First-principles data

crystal; system; theory; remark; peak total electron-impact ionisation cross-section [Å²]; electron energy at the peak of the ionisation cross section [eV]
gaseous CoCl2(NHMe2); name: dichloro(dimethylamine)cobalt; binary-encounter-Bethe (BEB) theory on Hartree-Fock orbitals with an ωB97M-V threshold; "not checked against measurements; Hartree-Fock's electronic state may differ from DFT's"; 16.6; 78